Within r²SCAN, Rb$_2$BaThSe$_4$ (P2/m) is found to have a mean atomic volume of 35.9 A^3/atom.